[PBE0-D3(BJ)//ωB97X-D3(BJ)] the gas-phase ion-pair formation e⁻ + BMeI → BI⁻ + CH3⁺ + e⁻ (remark: not checked against measurements): thermochemical threshold at 0 K = 12.50 eV
[HSE06 (relaxed in HSE06)] interstitial Cl in amorphous Ga-Zn oxide (Ga:Zn = 1:5), at a site where it rests at charge -1 as a chloride ion, with Cl bonded to Zn at 2.29 Å, Zn at 2.41 Å, Fermi level at the conduction band minimum, against ½Cl2 (remark: a learned potential made the glass; not checked against measurements; one site in one model): defect formation energy, q = -1 = -1.85 eV